LDA predicts that tetragonal Hf2ZrPb3O9 (P4/mmm) (under 5 GPa) has a unit-cell edge length a of 4.056 Å, a lattice parameter c of 12.17 Å, a density of 10.07 g/cm3, an average nearest-neighbor distance of 2.192 Å, a d_min(Zr–first shell) of 2.028 Å and a longest Zr–neighbour distance in the first coordination sphere of 2.046 Å. PBE gives Ge3Si3N8 (Cc) (-0.75% biaxial strain in the (001) plane) (remark: doubtful) a directionally averaged hole effective mass (harmonic mean) of 1.565 m_e. PBE gives V2SSe3 (P3m1) (-2% biaxial strain in the (0001) plane) a DOS within ~0.2 eV of EF of 0.475 states/eV per atom, a spin polarisation of the electronic states near the Fermi level of -10.52 % and a largest local spin magnetic moment μ_spin of 0.697 μ_B. SCAN predicts that orthorhombic AlCuAgPt (Pmmm) (remark: doubtful: it includes the strain energy of another functional's geometry) has a formation enthalpy of -0.5 eV per atom.